{"compound": "single-layer NbOI2 with the NbOI2 structure", "system": "uniform polarization reversal at fixed lattice", "method": "PBEsol", "remark": "not checked against measurements", "switching barrier [meV per 8-atom cell]": 0.33}